Relaxed structures from a DFT study of Ni on Si's site at the C core of the basal 90° Shockley partial in SiC (P63mc)

They can include metastable forms and reference structures, such as a clean host or a free molecule. Learned potentials proposed many of the starting structures, and made any amorphous part.

The defect in the dipole's cell (C448NiSi447, charge -2, net moment 2 μB), relaxed in r2SCAN:
896
Lattice="19.5304 -20.1947 -1.4829 17.7455 20.1947 1.5496 0 0 12.3107" pbc="T T T"
C 7.014 -2.962 -0.097
Si 5.319 -2.239 -0.091
C 19.102 -17.971 -0.032
Si 20.907 -17.351 -0.032
C 20.984 -15.451 -0.008
C 15.689 -15.426 -0.014
Si 17.465 -14.804 -0.007
Si 22.782 -14.83 -0.002
C 17.499 -12.909 0.014
C 22.815 -12.919 0.025
Si 15.737 -12.277 0.014
Si 21.044 -12.289 0.022
Si 26.388 -12.313 0.047
C 10.428 -10.418 0.023
C 15.736 -10.399 0.033
C 21.052 -10.39 0.041
Si 13.963 -9.78 0.033
Si 19.273 -9.761 0.041
C 8.648 -7.953 0.004
Si 10.419 -7.354 0.035
C 31.812 -5.315 0.028
Si 6.938 -4.828 -0.039
Si 28.179 -4.574 0.037
C 33.734 -2.811 -0.007
C 28.168 -2.6 0.002
Si 31.968 -2.15 -0.023
C 26.399 -10.39 0.053
Si 24.619 -9.747 0.05
C 13.942 -7.904 0.05
C 19.25 -7.864 0.06
C 24.615 -7.827 0.065
C 29.973 -7.821 0.052
Si 15.695 -7.259 0.059
Si 21.022 -7.231 0.066
Si 26.399 -7.176 0.067
C 10.412 -5.512 0.057
C 15.646 -5.377 0.083
C 20.968 -5.338 0.087
C 26.383 -5.253 0.081
Si 12.135 -4.816 0.08
Si 17.391 -4.728 0.089
Si 22.737 -4.692 0.095
C 12.086 -2.936 0.127
C 17.279 -2.836 0.113
C 22.621 -2.799 0.125
Si 10.315 -2.401 0.149
Si 15.479 -2.218 0.121
Si 20.792 -2.187 0.119
Si 26.225 -2.075 0.132
C 15.257 -0.335 0.149
C 20.577 -0.304 0.138
Si 18.767 0.322 0.127
Si 13.414 0.273 0.188
Si 24.046 0.37 0.195
C 25.84 -0.22 0.301
C 9.861 -0.581 0.437
C 8.32 -0.553 1.119
C 29.62 -0.194 1.303
Si 7.889 -2.357 1.431
C 2.897 -0.319 1.44
Si 4.747 0.282 1.369
Si 31.411 0.386 1.425
C 4.937 2.187 1.439
Si 6.793 2.775 1.422
Si 18.248 -17.335 1.509
C 23.655 -15.466 1.537
C 18.328 -15.442 1.529
Si 14.834 -14.778 1.528
Si 20.114 -14.815 1.534
C 14.856 -12.896 1.55
Si 7.766 -7.343 1.536
C 7.778 -5.494 1.517
C 4.428 -2.893 1.459
C 30.997 -2.758 1.53
Si 2.714 -2.21 1.459
Si 34.671 -2.185 1.526
Si 29.209 -2.05 1.5
C 34.875 -0.292 1.49
Si 36.684 0.331 1.504
C 31.585 2.274 1.498
Si 33.362 2.88 1.512
Si 28.166 3.02 1.525
C 6.813 4.704 1.508
C 28.178 4.868 1.541
Si 29.948 5.45 1.539
Si 10.429 10.44 1.544
C 15.799 12.309 1.531
C 21.101 12.282 1.535
Si 17.585 12.932 1.528
Si 22.874 12.895 1.535
Si 12.242 12.976 1.529
C 17.643 14.823 1.507
C 22.91 14.764 1.512
Si 14.1 15.486 1.504
Si 19.439 15.454 1.503
C 19.552 17.347 1.473
Si 17.814 17.996 1.472
C 20.151 -12.913 1.557
C 25.485 -12.932 1.582
Si 13.091 -12.272 1.551
Si 18.385 -12.285 1.557
Si 23.713 -12.293 1.57
C 13.087 -10.408 1.567
C 18.388 -10.395 1.575
C 23.724 -10.384 1.585
Si 11.312 -9.806 1.565
Si 16.613 -9.766 1.576
Si 21.942 -9.754 1.584
Si 27.291 -9.745 1.595
C 11.302 -7.947 1.575
C 16.589 -7.877 1.595
C 21.927 -7.849 1.602
C 27.296 -7.814 1.602
Si 13.052 -7.296 1.59
Si 18.351 -7.243 1.602
Si 23.706 -7.209 1.607
Si 29.08 -7.169 1.59
C 13.019 -5.426 1.616
C 18.296 -5.356 1.624
C 23.665 -5.309 1.627
C 29.092 -5.233 1.577
Si 9.539 -4.912 1.596
Si 14.749 -4.751 1.626
Si 20.053 -4.714 1.63
Si 30.924 -4.659 1.564
Si 25.445 -4.644 1.631
C 10.506 2.089 1.64
C 15.937 2.201 1.646
C 21.248 2.229 1.645
C 26.429 2.389 1.638
Si 12.29 2.763 1.641
Si 17.696 2.836 1.638
Si 22.985 2.877 1.645
C 12.237 4.674 1.602
C 17.614 4.725 1.61
C 22.92 4.76 1.61
Si 8.623 5.291 1.558
Si 14.015 5.328 1.602
Si 19.376 5.364 1.607
Si 24.662 5.431 1.596
C 8.636 7.231 1.556
C 13.992 7.24 1.578
C 19.339 7.257 1.583
C 24.642 7.3 1.577
C 29.954 7.318 1.559
Si 12.203 7.866 1.569
Si 17.557 7.878 1.578
Si 22.868 7.895 1.579
Si 28.179 7.922 1.562
C 12.207 9.782 1.551
C 17.55 9.77 1.557
C 22.856 9.765 1.562
Si 15.776 10.407 1.551
Si 21.089 10.399 1.556
Si 26.396 10.383 1.565
C 9.556 -3.093 1.658
C 14.653 -2.861 1.657
C 19.935 -2.821 1.654
C 25.351 -2.744 1.668
Si 12.862 -2.256 1.673
Si 18.124 -2.201 1.653
Si 23.486 -2.156 1.668
C 17.922 -0.317 1.667
C 23.219 -0.278 1.72
Si 16.102 0.307 1.677
Si 21.417 0.338 1.681
C 12.574 -0.377 1.753
Si 10.672 0.181 1.869
Si 26.623 0.544 1.883
Si 7.503 0.209 2.677
Si 28.832 0.548 2.807
C 5.613 -0.36 2.885
C 19.1 -17.969 3.047
Si 20.905 -17.347 3.047
Si 6.936 -4.843 3.041
C 7.011 -2.98 2.99
Si 5.335 -2.248 2.972
C 32.235 -0.263 2.978
Si 2.062 0.319 2.97
Si 34.036 0.348 3.024
C 7.683 2.116 2.967
C 2.237 2.214 2.99
C 34.204 2.239 3.05
C 29.007 2.394 3.042
Si 4.063 2.823 2.976
Si 30.767 2.943 3.045
Si 5.931 5.341 3.036
C 14.975 14.841 3.046
C 20.287 14.802 3.047
Si 22.071 15.424 3.045
Si 16.78 15.466 3.042
C 16.893 17.362 3.017
C 15.688 -15.425 3.064
C 20.982 -15.45 3.071
Si 17.465 -14.803 3.07
Si 22.779 -14.829 3.077
C 17.499 -12.909 3.092
C 22.813 -12.919 3.103
Si 15.737 -12.277 3.092
Si 21.043 -12.288 3.1
Si 26.388 -12.312 3.125
C 10.428 -10.418 3.1
C 15.736 -10.398 3.11
C 21.051 -10.39 3.118
C 26.399 -10.39 3.131
Si 13.962 -9.779 3.11
Si 19.273 -9.761 3.119
Si 24.619 -9.747 3.128
C 8.647 -7.952 3.082
C 13.941 -7.903 3.127
C 19.25 -7.864 3.137
C 24.615 -7.827 3.143
C 29.973 -7.821 3.13
Si 10.419 -7.353 3.113
Si 15.695 -7.259 3.136
Si 21.022 -7.231 3.144
Si 26.399 -7.176 3.144
C 10.412 -5.51 3.135
C 31.812 -5.315 3.105
Si 28.179 -4.574 3.114
C 33.734 -2.811 3.072
C 28.168 -2.6 3.079
Si 31.968 -2.15 3.055
Si 9.534 2.689 3.128
C 9.527 4.633 3.116
C 14.935 4.71 3.147
C 25.545 4.831 3.136
C 30.812 4.815 3.072
Si 11.316 5.294 3.13
Si 16.706 5.352 3.144
Si 22.029 5.382 3.145
Si 27.3 5.466 3.091
C 11.311 7.224 3.109
C 16.671 7.251 3.12
C 21.995 7.266 3.122
C 27.294 7.325 3.099
Si 9.529 7.867 3.094
Si 14.883 7.871 3.114
Si 20.219 7.884 3.119
Si 25.519 7.914 3.112
C 9.537 9.794 3.084
C 14.882 9.772 3.093
C 20.207 9.766 3.098
C 25.511 9.771 3.105
Si 13.104 10.417 3.087
Si 18.438 10.404 3.092
Si 23.738 10.388 3.098
C 13.126 12.331 3.07
C 18.457 12.297 3.071
C 23.739 12.257 3.08
Si 14.92 12.945 3.066
Si 20.235 12.92 3.069
C 15.645 -5.377 3.16
C 20.969 -5.339 3.165
C 26.383 -5.253 3.159
Si 12.136 -4.816 3.157
Si 17.391 -4.728 3.166
Si 22.737 -4.692 3.173
C 12.084 -2.935 3.203
C 17.279 -2.836 3.19
C 22.621 -2.799 3.203
Si 10.315 -2.401 3.218
Si 15.479 -2.218 3.197
Si 20.792 -2.187 3.196
Si 26.225 -2.075 3.21
C 15.257 -0.334 3.224
C 20.577 -0.304 3.215
Si 18.769 0.322 3.204
C 13.245 2.171 3.193
C 18.605 2.215 3.181
C 23.866 2.26 3.19
Si 15.013 2.815 3.18
Si 20.354 2.851 3.179
Si 25.569 2.97 3.175
C 20.275 4.737 3.15
Si 13.42 0.277 3.263
Si 24.046 0.37 3.273
C 25.84 -0.22 3.378
C 9.899 -0.571 3.513
C 8.305 -0.544 4.15
C 29.619 -0.194 4.381
Si 4.767 0.29 4.443
C 4.438 -2.876 4.531
Si 7.889 -2.376 4.509
Si 2.717 -2.212 4.532
C 2.926 -0.318 4.498
Si 31.41 0.386 4.503
C 4.937 2.186 4.512
Si 6.782 2.767 4.507
C 17.991 19.891 4.532
Si 18.247 -17.334 4.587
C 23.657 -15.469 4.613
C 18.327 -15.441 4.607
Si 14.834 -14.778 4.606
Si 20.113 -14.814 4.613
C 14.856 -12.895 4.627
C 20.15 -12.912 4.635
Si 13.091 -12.272 4.628
Si 18.384 -12.284 4.634
Si 23.713 -12.296 4.647
C 13.087 -10.408 4.644
Si 11.312 -9.806 4.642
Si 7.767 -7.344 4.615
C 7.779 -5.494 4.597
Si 30.924 -4.659 4.641
C 30.997 -2.758 4.608
Si 34.669 -2.185 4.605
Si 29.208 -2.05 4.578
C 34.873 -0.292 4.571
Si 36.68 0.332 4.585
C 31.585 2.274 4.576
Si 33.361 2.881 4.59
Si 28.166 3.02 4.603
C 6.818 4.685 4.573
C 28.178 4.867 4.618
Si 8.624 5.285 4.636
Si 29.948 5.45 4.616
C 8.635 7.225 4.632
C 29.953 7.318 4.636
Si 12.202 7.863 4.646
Si 28.179 7.922 4.64
C 12.206 9.78 4.628
C 17.55 9.77 4.635
C 22.856 9.765 4.64
Si 10.429 10.44 4.622
Si 15.776 10.407 4.629
Si 21.089 10.398 4.634
Si 26.396 10.383 4.643
C 15.799 12.309 4.609
C 21.1 12.281 4.613
Si 17.585 12.932 4.606
Si 22.873 12.89 4.614
Si 12.242 12.976 4.607
C 17.643 14.823 4.585
C 22.909 14.759 4.592
Si 14.1 15.486 4.582
Si 19.437 15.453 4.581
C 19.548 17.346 4.554
Si 17.811 17.996 4.553
C 25.487 -12.939 4.655
C 18.388 -10.395 4.653
C 23.725 -10.386 4.662
Si 16.613 -9.766 4.653
Si 21.943 -9.755 4.662
Si 27.291 -9.745 4.673
C 11.302 -7.947 4.652
C 16.589 -7.877 4.672
C 21.928 -7.849 4.68
C 27.296 -7.814 4.68
Si 13.053 -7.297 4.667
Si 18.351 -7.243 4.679
Si 23.706 -7.209 4.685
Si 29.08 -7.169 4.668
C 13.02 -5.427 4.692
C 18.296 -5.356 4.701
C 23.665 -5.309 4.705
C 29.092 -5.233 4.655
Si 9.541 -4.91 4.673
Si 14.751 -4.752 4.703
Si 20.053 -4.714 4.708
Si 25.445 -4.644 4.709
C 9.558 -3.084 4.733
C 14.655 -2.862 4.733
C 19.936 -2.821 4.731
C 25.351 -2.744 4.746
Si 12.866 -2.26 4.75
Si 18.125 -2.202 4.73
Si 23.486 -2.156 4.746
C 17.923 -0.317 4.744
C 10.51 2.087 4.718
C 15.938 2.201 4.724
C 21.248 2.229 4.723
C 26.429 2.389 4.716
Si 12.297 2.765 4.719
Si 17.697 2.836 4.716
Si 22.985 2.877 4.723
C 12.236 4.673 4.679
C 17.614 4.726 4.688
C 22.92 4.76 4.688
Si 14.016 5.329 4.679
Si 19.377 5.365 4.685
Si 24.662 5.431 4.674
C 13.991 7.24 4.656
C 19.339 7.257 4.661
C 24.643 7.299 4.655
Si 17.557 7.879 4.656
Si 22.868 7.895 4.657
C 12.584 -0.379 4.83
C 23.218 -0.278 4.798
Si 16.106 0.307 4.753
Si 21.417 0.338 4.759
Si 10.702 0.183 4.951
Si 26.623 0.544 4.961
Si 7.497 0.213 5.8
Si 28.831 0.548 5.885
C 5.619 -0.356 5.962
Si 2.08 0.319 6.045
C 7.683 2.115 6.041
C 19.102 -17.969 6.123
Si 20.907 -17.348 6.126
C 20.983 -15.451 6.147
C 15.688 -15.425 6.142
Si 17.464 -14.803 6.149
Si 6.939 -4.84 6.123
C 7.019 -2.972 6.071
C 33.732 -2.811 6.149
Si 5.34 -2.248 6.056
Si 31.967 -2.149 6.133
C 32.233 -0.263 6.056
Si 34.033 0.349 6.102
C 2.241 2.213 6.065
C 34.203 2.239 6.127
C 29.007 2.394 6.12
Si 4.063 2.822 6.06
Si 30.767 2.943 6.123
Si 5.932 5.332 6.113
C 13.126 12.33 6.148
C 18.458 12.298 6.149
Si 14.92 12.945 6.144
Si 20.236 12.921 6.147
C 14.975 14.841 6.124
C 20.29 14.806 6.125
Si 22.075 15.427 6.12
Si 16.78 15.466 6.12
C 16.891 17.362 6.096
Si 22.781 -14.831 6.157
C 17.499 -12.909 6.17
C 22.814 -12.92 6.18
Si 15.737 -12.277 6.17
Si 21.044 -12.289 6.178
Si 26.388 -12.314 6.202
C 10.428 -10.418 6.178
C 15.736 -10.399 6.188
C 21.052 -10.39 6.196
C 26.399 -10.391 6.207
Si 13.963 -9.78 6.187
Si 19.273 -9.761 6.196
Si 24.62 -9.747 6.206
C 8.648 -7.952 6.16
C 13.942 -7.904 6.203
C 19.25 -7.864 6.215
C 24.615 -7.828 6.221
C 29.973 -7.822 6.207
Si 10.419 -7.353 6.19
Si 15.696 -7.259 6.213
Si 21.022 -7.231 6.221
Si 26.399 -7.176 6.222
C 10.413 -5.508 6.212
C 15.647 -5.378 6.236
C 20.968 -5.339 6.242
C 26.383 -5.253 6.236
C 31.812 -5.315 6.183
Si 12.139 -4.819 6.235
Si 17.392 -4.728 6.243
Si 28.179 -4.574 6.192
C 28.168 -2.6 6.157
Si 9.543 2.686 6.213
C 9.527 4.629 6.194
C 14.935 4.709 6.225
C 20.275 4.737 6.228
C 25.545 4.831 6.214
C 30.811 4.815 6.15
Si 11.316 5.293 6.209
Si 16.706 5.351 6.222
Si 22.029 5.382 6.223
Si 27.3 5.466 6.168
C 11.31 7.222 6.187
C 16.671 7.251 6.198
C 21.995 7.266 6.199
C 27.294 7.325 6.177
Si 9.529 7.865 6.172
Si 14.882 7.871 6.192
Si 20.219 7.884 6.197
Si 25.519 7.914 6.19
C 9.537 9.793 6.161
C 14.882 9.772 6.171
C 20.207 9.766 6.177
C 25.511 9.771 6.183
Si 13.104 10.416 6.165
Si 18.438 10.404 6.17
Si 23.738 10.388 6.177
C 23.74 12.257 6.158
Si 22.737 -4.693 6.25
C 12.09 -2.939 6.279
C 17.282 -2.837 6.266
C 22.621 -2.798 6.28
Si 10.323 -2.403 6.297
Si 15.483 -2.22 6.274
Si 20.792 -2.187 6.274
Si 26.224 -2.075 6.288
C 15.264 -0.335 6.299
C 20.577 -0.304 6.293
Si 13.432 0.274 6.342
Si 18.768 0.322 6.282
C 13.246 2.169 6.271
C 18.605 2.214 6.259
C 23.866 2.26 6.268
Si 15.014 2.815 6.258
Si 20.354 2.851 6.257
Si 25.569 2.97 6.253
Si 24.045 0.37 6.351
C 25.84 -0.22 6.456
C 9.918 -0.57 6.57
C 8.332 -0.545 7.212
C 29.619 -0.194 7.459
Si 4.777 0.29 7.541
C 4.44 -2.874 7.608
Si 7.9 -2.365 7.603
Si 2.72 -2.211 7.612
C 2.934 -0.318 7.575
C 34.875 -0.291 7.644
Si 31.41 0.386 7.581
C 4.94 2.185 7.592
Si 6.783 2.769 7.599
C 6.818 4.685 7.648
C 19.554 17.349 7.629
Si 17.813 17.996 7.629
C 18.004 19.891 7.604
Si 18.248 -17.335 7.664
C 23.658 -15.471 7.69
C 18.328 -15.442 7.684
Si 14.834 -14.778 7.684
Si 20.114 -14.815 7.691
C 14.856 -12.895 7.705
C 20.151 -12.913 7.712
C 25.487 -12.938 7.731
Si 13.091 -12.272 7.706
Si 18.385 -12.285 7.712
Si 23.714 -12.296 7.724
C 13.088 -10.408 7.722
C 18.388 -10.395 7.731
C 23.724 -10.386 7.74
Si 11.312 -9.806 7.72
Si 16.614 -9.766 7.731
Si 21.943 -9.755 7.74
C 11.302 -7.947 7.729
C 16.588 -7.877 7.75
Si 7.767 -7.343 7.693
Si 13.054 -7.299 7.744
Si 29.079 -7.169 7.745
C 7.781 -5.493 7.676
C 29.092 -5.233 7.732
Si 30.924 -4.659 7.719
C 30.997 -2.758 7.685
Si 34.67 -2.185 7.681
Si 29.208 -2.05 7.656
Si 36.683 0.333 7.658
C 31.585 2.275 7.654
Si 33.361 2.881 7.668
Si 28.166 3.02 7.681
C 28.178 4.868 7.696
Si 8.625 5.284 7.717
Si 29.948 5.45 7.694
C 8.636 7.224 7.71
C 13.991 7.239 7.733
C 19.339 7.257 7.739
C 24.643 7.3 7.733
C 29.954 7.318 7.714
Si 12.201 7.862 7.725
Si 17.557 7.879 7.734
Si 22.868 7.895 7.735
Si 28.179 7.922 7.717
C 12.206 9.78 7.706
C 17.55 9.77 7.713
C 22.856 9.765 7.718
Si 10.429 10.439 7.699
Si 15.776 10.407 7.706
Si 21.089 10.399 7.712
Si 26.397 10.383 7.721
C 15.8 12.309 7.686
C 21.101 12.283 7.69
Si 17.586 12.933 7.684
Si 22.874 12.893 7.691
Si 12.242 12.975 7.684
C 17.644 14.824 7.663
C 22.911 14.765 7.668
Si 14.099 15.485 7.659
Si 19.439 15.454 7.659
Si 27.291 -9.746 7.75
C 21.927 -7.849 7.757
C 27.296 -7.815 7.757
Si 18.351 -7.243 7.757
Si 23.706 -7.209 7.763
C 13.024 -5.432 7.768
C 18.296 -5.356 7.779
C 23.665 -5.309 7.783
Si 9.542 -4.91 7.752
Si 14.753 -4.754 7.78
Si 20.053 -4.714 7.786
Si 25.445 -4.645 7.786
C 9.566 -3.085 7.81
C 14.662 -2.864 7.809
C 19.935 -2.821 7.81
C 25.351 -2.744 7.824
Si 12.875 -2.265 7.828
Si 18.124 -2.202 7.809
Si 23.486 -2.156 7.824
C 17.922 -0.317 7.822
Si 16.103 0.306 7.834
Si 21.417 0.338 7.836
C 10.512 2.079 7.797
C 15.937 2.2 7.803
C 21.248 2.229 7.801
C 26.429 2.389 7.794
Si 12.296 2.762 7.798
Si 17.696 2.835 7.794
Si 22.985 2.877 7.801
C 12.236 4.672 7.757
C 17.614 4.725 7.766
C 22.92 4.76 7.766
Si 14.015 5.328 7.757
Si 19.376 5.364 7.762
Si 24.662 5.431 7.751
C 12.6 -0.384 7.901
C 23.218 -0.279 7.876
Si 10.73 0.164 8.019
Si 26.622 0.544 8.038
Si 7.524 0.218 8.912
Si 28.831 0.548 8.963
Si 5.344 -2.249 9.142
C 5.636 -0.36 9.053
C 32.235 -0.263 9.133
Si 2.075 0.319 9.121
C 7.686 2.121 9.117
C 2.242 2.213 9.141
Si 4.069 2.817 9.148
C 19.103 -17.971 9.2
Si 20.909 -17.351 9.203
C 20.985 -15.452 9.225
C 15.689 -15.426 9.219
Si 17.465 -14.804 9.226
Si 22.783 -14.832 9.234
C 17.499 -12.909 9.247
Si 15.737 -12.277 9.248
C 8.648 -7.953 9.238
Si 6.938 -4.838 9.202
C 7.016 -2.977 9.15
C 33.734 -2.811 9.226
C 28.168 -2.6 9.235
Si 31.968 -2.15 9.211
Si 34.036 0.348 9.179
C 34.204 2.239 9.205
C 29.007 2.394 9.198
Si 30.767 2.943 9.2
C 30.811 4.816 9.228
Si 5.934 5.331 9.195
Si 27.3 5.466 9.246
C 9.537 9.793 9.238
C 14.882 9.772 9.248
Si 13.104 10.417 9.242
Si 18.438 10.404 9.248
C 13.126 12.33 9.225
C 18.458 12.299 9.226
C 23.74 12.258 9.235
Si 14.921 12.945 9.221
Si 20.237 12.921 9.225
C 14.975 14.841 9.201
C 20.291 14.807 9.202
Si 22.076 15.428 9.2
Si 16.78 15.466 9.197
C 16.892 17.362 9.172
C 22.815 -12.92 9.257
Si 21.045 -12.289 9.255
Si 26.389 -12.315 9.279
C 10.428 -10.418 9.256
C 15.736 -10.399 9.266
C 21.052 -10.39 9.274
C 26.399 -10.391 9.285
Si 13.963 -9.78 9.265
Si 19.273 -9.761 9.274
Si 24.62 -9.747 9.283
C 13.942 -7.904 9.282
C 19.25 -7.864 9.293
C 24.615 -7.827 9.298
C 29.973 -7.821 9.285
Si 10.419 -7.353 9.268
Si 15.695 -7.259 9.292
Si 21.022 -7.231 9.299
Si 26.399 -7.176 9.3
C 10.416 -5.51 9.289
C 15.646 -5.378 9.316
C 20.968 -5.339 9.32
C 26.383 -5.253 9.314
C 31.812 -5.315 9.261
Si 12.146 -4.825 9.313
Si 17.391 -4.728 9.322
Si 22.737 -4.693 9.328
Si 28.179 -4.574 9.27
C 17.28 -2.837 9.346
C 18.604 2.214 9.337
C 23.866 2.26 9.346
Si 9.535 2.684 9.293
Si 15.01 2.813 9.337
Si 20.354 2.85 9.334
Si 25.569 2.97 9.33
C 9.527 4.63 9.271
C 14.934 4.708 9.302
C 20.275 4.736 9.306
C 25.545 4.831 9.291
Si 11.314 5.292 9.288
Si 16.705 5.35 9.299
Si 22.029 5.382 9.301
C 11.31 7.222 9.265
C 16.671 7.251 9.275
C 21.995 7.266 9.277
C 27.294 7.325 9.255
Si 9.529 7.865 9.251
Si 14.882 7.87 9.269
Si 20.219 7.884 9.274
Si 25.519 7.914 9.268
C 20.207 9.766 9.254
C 25.511 9.771 9.261
Si 23.738 10.388 9.254
C 12.111 -2.956 9.355
C 22.621 -2.798 9.358
Si 10.352 -2.42 9.371
Si 15.48 -2.22 9.354
Si 20.792 -2.187 9.352
Si 26.224 -2.075 9.366
C 15.258 -0.336 9.381
C 20.576 -0.304 9.371
Si 13.418 0.271 9.43
Si 18.767 0.322 9.36
Si 24.045 0.369 9.428
C 13.241 2.167 9.35
C 25.84 -0.22 9.534
C 9.984 -0.607 9.602
C 8.469 -0.599 10.172
C 29.62 -0.194 10.537
C 2.916 -0.319 10.641
Si 4.787 0.281 10.646
Si 18.249 -17.336 10.742
C 4.432 -2.887 10.681
Si 7.922 -2.324 10.662
Si 2.719 -2.208 10.686
Si 29.208 -2.05 10.733
C 34.876 -0.292 10.722
Si 36.686 0.331 10.736
Si 31.411 0.386 10.658
C 4.943 2.183 10.675
C 31.585 2.274 10.731
Si 6.804 2.737 10.712
Si 33.362 2.88 10.746
C 6.817 4.688 10.723
C 17.644 14.823 10.74
C 22.911 14.76 10.745
Si 14.1 15.486 10.737
Si 19.438 15.454 10.736
C 19.551 17.347 10.704
Si 17.813 17.997 10.704
C 17.999 19.892 10.676
C 23.658 -15.469 10.768
C 18.328 -15.442 10.762
Si 14.834 -14.778 10.761
Si 20.115 -14.816 10.767
C 14.857 -12.896 10.783
C 20.151 -12.913 10.79
C 25.487 -12.937 10.811
Si 13.091 -12.272 10.784
Si 18.385 -12.285 10.79
Si 23.715 -12.296 10.802
C 13.088 -10.408 10.8
C 18.388 -10.395 10.809
C 23.724 -10.386 10.818
Si 11.312 -9.806 10.797
Si 16.614 -9.766 10.809
Si 21.943 -9.755 10.817
Si 27.291 -9.746 10.828
C 11.302 -7.948 10.807
C 16.588 -7.877 10.828
C 21.927 -7.849 10.835
C 27.296 -7.814 10.835
Si 7.767 -7.342 10.771
Si 13.053 -7.299 10.825
Si 18.351 -7.243 10.835
Si 23.706 -7.209 10.84
Si 29.079 -7.169 10.823
C 7.782 -5.494 10.752
C 29.092 -5.233 10.81
Si 9.543 -4.907 10.83
Si 30.924 -4.659 10.797
C 30.997 -2.758 10.763
Si 34.671 -2.185 10.759
Si 28.166 3.02 10.758
C 12.234 4.67 10.835
C 17.614 4.725 10.843
C 22.92 4.76 10.843
C 28.178 4.868 10.774
Si 8.622 5.284 10.797
Si 14.013 5.326 10.835
Si 19.376 5.364 10.84
Si 24.662 5.431 10.829
Si 29.948 5.45 10.772
C 8.636 7.227 10.787
C 13.991 7.239 10.811
C 19.339 7.257 10.816
C 24.642 7.3 10.81
C 29.954 7.318 10.792
Si 12.203 7.865 10.802
Si 17.557 7.878 10.811
Si 22.868 7.895 10.812
Si 28.179 7.922 10.795
C 12.207 9.782 10.783
C 17.55 9.77 10.79
C 22.856 9.765 10.796
Si 10.429 10.44 10.777
Si 15.776 10.407 10.784
Si 21.089 10.398 10.789
Si 26.397 10.383 10.798
C 15.8 12.309 10.763
C 21.1 12.282 10.768
Si 17.586 12.933 10.761
Si 22.874 12.892 10.769
Si 12.242 12.975 10.761
C 13.022 -5.432 10.851
C 18.296 -5.356 10.857
C 23.665 -5.309 10.86
Si 14.75 -4.752 10.86
Si 20.053 -4.714 10.864
Si 25.445 -4.644 10.864
C 9.575 -3.087 10.887
C 14.656 -2.863 10.891
C 19.935 -2.821 10.888
C 25.351 -2.744 10.902
Si 12.866 -2.257 10.908
Si 18.124 -2.202 10.887
Si 23.486 -2.156 10.902
C 17.922 -0.317 10.9
Si 16.102 0.306 10.912
Si 21.417 0.338 10.914
C 10.492 2.084 10.875
C 15.936 2.2 10.88
C 21.248 2.229 10.878
C 26.43 2.389 10.871
Si 12.283 2.756 10.876
Si 17.695 2.835 10.871
Si 22.985 2.877 10.878
C 12.575 -0.382 10.991
C 23.218 -0.279 10.953
Si 10.635 0.177 11.101
Si 26.623 0.544 11.116
Ni 7.45 0.214 11.875
Si 28.832 0.548 12.04
C 5.488 -0.403 12.167
C 32.235 -0.263 12.211
Si 2.08 0.313 12.199
C 2.241 2.21 12.22
C 7.707 2.217 12.233
Si 4.068 2.816 12.218
C 16.893 17.362 12.249
Si 34.037 0.348 12.256
C 34.204 2.239 12.282
C 29.008 2.394 12.275
Si 30.767 2.943 12.278
C 30.812 4.815 12.305
Si 5.937 5.331 12.268
Si 27.3 5.466 12.324
C 11.315 7.23 12.342
C 27.294 7.325 12.332
Si 9.53 7.866 12.327
Si 14.882 7.87 12.347
Si 25.519 7.914 12.345
C 9.537 9.795 12.316
C 14.882 9.772 12.326
C 20.207 9.766 12.332
C 25.511 9.771 12.338
Si 13.104 10.417 12.32
Si 18.438 10.404 12.325
Si 23.738 10.389 12.332
C 13.126 12.33 12.303
C 18.457 12.298 12.304
C 23.74 12.258 12.313
Si 14.92 12.945 12.299
Si 20.236 12.921 12.302
C 14.975 14.841 12.279
C 20.288 14.804 12.279
Si 22.073 15.427 12.274
Si 16.781 15.466 12.275
C 13.241 2.169 12.427
C 18.604 2.214 12.414
C 23.866 2.26 12.423
Si 9.51 2.703 12.367
Si 15.009 2.813 12.413
Si 20.354 2.851 12.412
Si 25.569 2.97 12.408
C 9.541 4.654 12.352
C 14.934 4.709 12.38
C 20.275 4.737 12.384
C 25.545 4.831 12.369
Si 11.317 5.302 12.364
Si 16.705 5.351 12.377
Si 22.029 5.382 12.378
C 16.671 7.251 12.353
C 21.995 7.266 12.355
Si 20.219 7.884 12.352
C 18 19.89 13.757
